trigonal Ga2Pt2ZrSr [P-3m1] by DFT-r2SCAN → reflectance at 450 nm 49 %, reflectance at 550 nm 43 %, reflectance at 633 nm 39 %, reflectance at 650 nm 41 %